Within DFT-PBE, AuAlO₃ in C2/c is found to have a mean distance from the Al site to its 4 nearest neighbours of 1.897 Å.

In₅AlP₂As₄ in Cm was studied in DFT-PBE, where its mean distance from the Al site to its 4 nearest neighbours equals 2.501 Å.

ordered Al₀.₅Ga₀.₅As in Cm was studied in DFT-PBEsol, where its mean distance from the Al site to its 4 nearest neighbours equals 2.457 Å.

ordered In₀.₅Al₀.₅As₀.₅Sb₀.₅ in Pm was studied in DFT-r2SCAN, where its mean distance from the Al site to its 4 nearest neighbours equals 2.606 Å.

ordered AlP₀.₄As₀.₆ in Cm was studied in DFT-PBEsol, where its mean distance from the Al site to its 4 nearest neighbours equals 2.423 Å.

Al4P3As in Cm was studied in DFT-PBEsol, where its mean distance from the Al site to its 4 nearest neighbours equals 2.390 Å.

AlNbC₂ in P6₃mc was studied in DFT-PBE (remark: doubtful), where its mean distance from the Al site to its 4 nearest neighbours equals 2.061 Å.